Within PET-OMat-S+D3(BJ) (machine-learned potential), Ga2Al5As7 (R3m) is found to have a formation energy of -0.38 eV per atom. Within HSE06, Hf3Zr (Cmmm) (remark: doubtful: it includes the strain energy of another functional's geometry) is found to have a formation energy of 0.12 eV per atom. Within PBEsol, BeZnSn2As4 (I-4) is found to have a formation energy of -0.15 eV per atom. Within PBEsol, Tl4IrO4 (C2/m) is found to have a formation energy of -0.58 eV per atom. Within LDA, TaPdCu (P-6m2) is found to have a formation energy of -0.20 eV per atom. Mo3HfCN3 (P4mm) was studied in r2SCAN, where its formation energy equals -0.53 eV per atom. In3AlAs4 (P3m1) was studied in PBEsol, where its formation energy equals -0.23 eV per atom. Within RPA@r²SCAN, BaPt3Ag2 (P6/mmm) is found to have a formation energy of -0.42 eV per atom. LaLu2F3At6 (Cm) was studied in optB88-vdW (remark: doubtful: it includes the strain energy of another functional's geometry), where its formation energy equals -2.34 eV per atom. Ir2InGa (P4/mmm) was studied in PBEsol, where its formation energy equals -0.24 eV per atom. Within PET-MAD-S 1.6 (machine-learned potential), Ba3Sr5Ge16 (Pm) is found to have a formation energy of -0.54 eV per atom. Within optB88-vdW, TaZrN2 (Pmc2_1) (remark: doubtful: it includes the strain energy of another functional's geometry) is found to have a formation energy of -1.22 eV per atom.